With r2SCAN, we obtain for InTi (space group Pnma) a ħω_p of 2.37 eV, a Fermi velocity v<sub>F</sub> (rms) of 2.85 ×10⁵ m/s, a ρ·λ of 26.7 ×10⁻¹⁶ Ω m², a lowest plasma frequency ω<sub>p</sub> of 2.32 eV, a maximum plasma frequency of 2.40 eV and a resistivity × MFP along the best axis of 25.8 ×10⁻¹⁶ Ω m².
With r2SCAN, we obtain for CuFSSr (space group P4/nmm) an absolute value of the nuclear quadrupole coupling constant of copper of 2.43 MHz, a highest pure quadrupole resonance frequency of copper of 1.22 MHz, an electric field gradient V<sub>zz</sub> at S of -0.45 ×10²¹ V/m², an asymmetry parameter η of the S EFG tensor of 0.00, an absolute value of the nuclear quadrupole coupling constant of sulfur of 0.748 MHz and a highest pure quadrupole resonance frequency of sulfur of 0.374 MHz.
With r2SCAN, we obtain for As<sub>2</sub>Ni<sub>8</sub>Sn (space group P-1) a Bader volume averaged over Ni sites of 11.2 Å^3, a Bader volume averaged over Sn sites of 15.9 Å^3 and a Bader volume averaged over As sites of 14.0 Å^3.
With r2SCAN+rVV10, we obtain for KORbSSeSi (space group P-1) an average Bader charge of Rb of 0.83 e, an average Bader charge of K of 0.83 e, an average Bader charge of Si of 2.90 e, an average Bader charge of O of -1.69 e, an average Bader charge of Se of -1.39 e and an average Bader charge of S of -1.48 e.